Calculated properties

polar tetragonal (P4mm) KNbO3(001) slab between the (001) faces of two short-circuited silver electrodes, film of 16 cation planes, NbO2 (bottom) and KO (top) terminations, fcc Ag electrodes coherently strained to the film, sharp interfaces, monodomain, spontaneously switched from P down to P up by LDA on r2SCAN+rVV10 geometries (remark: the same calculation in HSE06 missed its lab check; sensitive to the k-mesh; carriers spilled into the film in r2SCAN+rVV10, so barriers and fields reflect a pinned band edge, not the interface) → Φn (P pointing away from the interface) -0.60 eV, electron SBH at the interface on the head side of the polarization vector 0.49 eV, hole injection barrier at the electrode from which the polarization points away 2.13 eV, p-type SBH (polarization into the interface) 1.05 eV
gas-phase reaction HCHO → HCO + H by ωB97M-V//PBE0-D3(BJ) (remark: not checked against measurements) → heat of reaction, ΔH, at 298 K 366.3 kJ mol⁻¹
rutile germanium dioxide (P42/mnm), complex of the Ge vacancy and F substituting for O (VGe–FO), charge -2, spin 1/2, about Cs symmetry, nucleus: O with 2 Ge at 1.91 Å, with the most spin by DD-PBE0 on HSE06 geometries → ¹⁷O isotropic hyperfine coupling constant -50.9 MHz, electron–nuclear dipolar coupling constant T for ¹⁷O (A∥ = A_iso + 2T) -133 MHz, CQ(¹⁷O) -13.5 MHz, N↑ − N↓ in the atom's Voronoi cell 0.893 electrons
polar Pca2₁ phase of Hf0.5Zr0.5O2 with 3.12 cat.% Mg and compensating vacancies on 1.56% of O sites, (111) thin film, in-plane biaxial strain +3%, one Zr16Hf15MgO63 quasirandom supercell, homogeneous ferroelectric switching along the Pbcm path in which O²⁻ penetrates the cation planes by HSE06 on r2SCAN+rVV10 geometries (remark: not checked against measurements) → activation barrier for ferroelectric switching 184.7 meV per formula unit
the reaction Mo(NH2)Br4* → Mo(NH2)Br3* + Br* on Mo/N-terminated β-Mo2N(001) by harmonic transition-state theory on RPBE//rev-vdW-DF2 → log₁₀ of the forward rate constant kf (s⁻¹) at 200 °C 11.1, log₁₀ of the forward rate constant kf (s⁻¹) at 300 °C 11.4, log₁₀ of the forward rate constant kf (s⁻¹) at 400 °C 11.6, log10 of the reverse rate constant in s⁻¹ at 300 °C, per site at unit coverages 4.8
Cl-terminated m-HfO2(-111) (9.2 Cl nm⁻²), reaction Hf* + 4 Cl* + 3 CH4(g) → Hf vacancy + HfCl(CH3)3(g) + 3 HCl(g) at a top Hf atom (originally bonded to 4 O and 3 Cl), lateral cell area of 1.31 nm² by HSE06-D3(BJ)//r2SCAN+rVV10 (remark: r2SCAN+rVV10 missed its lab check on which materials etch; includes the strain of a crowded layer; may include a rearrangement of the surface) → ΔE_overall per atom removed 8.35 eV
hydroxylated monoclinic ZrO2(-111), with 4.5 bridging OH per nm², reaction C4H12NSi* + H2 → C4H13NSi + H* at a full inhibitor layer of bis(dimethylamino)dimethylsilane (bound by SiMe2(NMe2)2 + H* → SiC4H12N* + C2H7N; 2.3 per nm²), 1.33 nm² cell by ωB97M-V//r2SCAN+rVV10 (remark: r2SCAN+rVV10 missed its lab check on layers' densities and losses) → ΔE_rxn (separated reactants → separated products) 2.28 eV
a-SiO2 with 4.1 OH/nm², etch step (*O)3Si(OH) + HF(g) + NH3(g) → (*O)2SiF(OH) + *OH + NH3(g) (HF breaking the Si-O back bond, with NH3 as the proton's relay), initial d(Si–O) = 1.60, 1.63, 1.64, 1.64 Å at one Si site, 1.45 nm² supercell by r2SCAN+rVV10 (remark: one patch of a glass that a learned potential made; one site of one small amorphous model; the surface is metastable, as it has a lower form) → product-state length of the new Si-F bond 1.58 Å, product-state length of the new O-H bond 0.96 Å
germanium (space group Fd-3m) substitutionally doped with arsenic to 6.8×10²⁰ atoms/cm³ (1.56 atomic percent), periodically repeated neutral impurity with -43m point symmetry, at the pure host's r2SCAN lattice constants by r2SCAN (remark: not checked against measurements) → mean radius R1 of the first coordination shell of As 2.505 Å, magnitude of the As off-centring from the lattice site 0.00 Å, mean undoped-host bond length at the substitution site 2.458 Å
uncovered (110) face of molybdenum, surface Mo atom (bonded to 10 Mo, and to C and Mo of the adsorbate; level with the adsorbate-free surface's top heavy atom) beside the adsorbed product of the step Mo(CO)6 → Mo(CO)5* + CO*, at a coverage of 0.89/nm² by RPBE ΔSCF on r2SCAN+rVV10 geometries (remark: its lab check passed, but had no case like this; the product may have lower forms) → BE(Mo 3d5/2) relative to the Fermi edge with single-line experimental calibration 227.69 eV, ΔBE(Mo 3d5/2) vs. the substrate peak -0.21 eV
O substituting for one Si atom in the outermost atomic layer of Si-terminated PtSi(011), O relaxes to an off-site position, axes chosen so that b < a < c by RPBE on rescaled rev-vdW-DF2 geometries (remark: the same calculation in rev-vdW-DF2 missed its lab check on pure metals; a host atom moved far off its site; metastable, as the impurity lies lower away from the site) → substitution energy of O for Si (O referenced to gas-phase H2O minus H2, Si to solid Si) 1.40 eV, energy of segregation from the corresponding site 5.1 Å deep to this site (negative if favorable) -1.72 eV
interstitial H in amorphous In-Ga-Zn-O with an In:Ga:Zn atomic ratio of 1:1:4, sample-averaged by HSE06 (remark: a learned potential made the glass; the activation energy is too high, to judge by measurements) → long-range diffusion barrier relative to the most stable site, q = +1 1.28 eV
gas-phase dissociation GeMe(OH)⁻ → Ge(OH)⁻ + CH3 by ωB97M-V//ωB97X-D3(BJ) (remark: not checked against measurements) → D(0 K) 2.48 eV
ZnO (zinc oxide) (P63mc), Te substituting for O at the I1 intrinsic stacking fault on (0001), in the q = 0 charge state by PBEsol on r2SCAN geometries (remark: not checked against measurements) → E_seg at the site nearest the fault plane, negative for binding -0.058 eV, minimum segregation energy among sites near the fault, negative if attractive -0.089 eV
amorphous In-Ga-Zn oxide (In:Ga:Zn = 3:1:2), O atom (bonded to 2 Ga and 1 Zn; to 1 In and 2 Ga without the defect; 2.97 Å from the defect) at an O vacancy holding two H (charge +2; as one H on metal and a hydroxyl; the missing O was bonded to 1 In, 1 Ga and 2 Zn; nearest metals Zn at 1.7 Å, Ga at 2.0 Å, Zn at 2.1 Å, In at 3.0 Å and Ga at 3.4 Å) by LAK on r2SCAN geometries (remark: such values missed their lab check; a learned potential made the glass; includes a lasting rearrangement of the glass) → ¹⁷O C_Q 4.74 MHz
Co2ScSi2 (I4/mmm), geometry optimized at the r²SCAN level by LAK + Boltzmann transport with a constant mean free path (remark: the same calculation in r2SCAN missed its lab check) → nH(295 K) from the magnitude of the mean Hall coefficient 2.70 ×10²² cm⁻³, Hall mobility at 295 K normalized to a 1 nm mean free path 1.58 cm2/V·s
bare W(110), Mo(C6H6)2 adsorbed on a full inhibitor layer of acetylacetone (enol) (bound by Hacac → C5H7O2* + ½ H2; 2.7 per nm²), 1.48 nm² cell by transition-state theory on r2SCAN+rVV10 (remark: not checked against measurements; a structure isn't fully relaxed; with estimated vibrations) → Arrhenius activation energy of molecular desorption at 250 °C 0.55 eV, log10 of the attempt frequency for molecular desorption in s⁻¹ at 250 °C 16.4, decadic logarithm of the molecular desorption rate constant in s⁻¹ at 150 °C 9.9, decadic logarithm of the molecular desorption rate constant in s⁻¹ at 250 °C 11.2, decadic logarithm of the molecular desorption rate constant in s⁻¹ at 350 °C 12.0
silicon (space group Fd-3m) substitutionally doped with gallium to 7.7×10²⁰ atoms/cm³ (1.56 atomic percent), neutral dopants in a periodic supercell, undoped r2SCAN lattice parameters, without SOC by HSE06 on r2SCAN geometries (remark: not checked against measurements) → hole Fermi energy measured down from the top of the valence band 0.247 eV, conduction band edge energy measured from the Fermi level 1.291 eV
gaseous Zr(NMe2)4, name: tetrakis(dimethylamido)zirconium (TDMAZ) by PBE0-D3(BJ)//ωB97X-D3(BJ) (remark: not checked against measurements; the ion is at best metastable) → adiabatic electron affinity EA_ad -0.37 eV, vertical detachment energy of the anion 0.25 eV
gaseous bis(cyclopentadienyl)strontium (SrCp2), C atom (bonded to H, 2 C and Sr; one of 10 alike), single molecule in vacuum by RPBE ΔSCF on r2SCAN+rVV10 geometries (remark: its lab check passed, but lacked some of these elements) → binding energy Eb of the carbon 1s level with respect to the vacuum level on a scale anchored to one measured peak 289.41 eV, shift in C 1s core ionisation energy relative to carbon attached to 4 H in CH4 gas -1.43 eV
gas-phase reaction Si(OCH3)3(CH2CH2CH3) + B(OH)(OSiH3)2 → Si(OCH3)2(CH2CH2CH3)(OB(OSiH3)2) + CH3OH, second reactant: a molecular model of boron's hydroxyl; surface modeled: silica by ωB97M-V//ωB97X-D3(BJ) (remark: not checked against measurements) → reaction enthalpy ΔHr (298 K) -9.2 kJ mol⁻¹, molar Gibbs energy change on reaction at 100 °C and a pressure of 1 bar -2.1 kJ mol⁻¹, molar Gibbs energy change on reaction at 200 °C and a pressure of 1 bar 0.5 kJ mol⁻¹, molar Gibbs energy change on reaction at 300 °C and a pressure of 1 bar 3.3 kJ mol⁻¹, molar Gibbs energy change on reaction at 400 °C and a pressure of 1 bar 6.1 kJ mol⁻¹
O interstitial in amorphous InGaZnO4 (cooling rate 3 K/ps), at a site where it rests at charge 0 as a peroxide ion, with O bonded to Ga at 1.98 Å, In at 2.39 Å, In at 2.48 Å, and O bonded to Zn at 2.09 Å, Zn at 2.12 Å, Ga at 2.13 Å by HSE06 (remark: a learned potential made the glass; not checked against measurements, and a related check on crystals missed; one site in one model; includes a lasting rearrangement of the glass) → charge-state transition level (0/2-) referenced to the VBM 1.90 eV
β-Ga2O3(-201) capped with amorphous SiO2, Si atom (bonded to 4 O at 1.61 to 1.64 Å; 5.1 Å into the amorphous SiO2 from the interface) in a stack by HSE06 ΔSCF (remark: atoms' shifts narrowly missed their lab check; one small model of the interface; the frozen core made Si's shifts 12% too large in test molecules) → EB − ⟨EB⟩ for Si 2p (average taken inside the amorphous SiO2) 0.05 eV
short-circuited SrRuO3/PbTiO3/SrRuO3 (001) capacitor with a tetragonal P4mm film and SrO-terminated electrodes, 17 cation planes thick, ending in TiO2, cubic perovskite SrRuO3 strained to fit the film, abrupt single-domain model, with Zr in place of all the outermost cations at its top interface, polarized away from the top interface by RPBE on r2SCAN+rVV10 geometries (remark: the same calculation in HSE06 missed its lab check; sensitive to spin; carriers spilled into the film in r2SCAN+rVV10, so barriers and fields reflect a pinned band edge, not the interface) → Φn (P pointing away from the interface) 0.79 eV, electron SBH at the interface on the head side of the polarization vector -0.33 eV, hole injection barrier at the electrode from which the polarization points away 0.93 eV, p-type SBH (polarization into the interface) 2.05 eV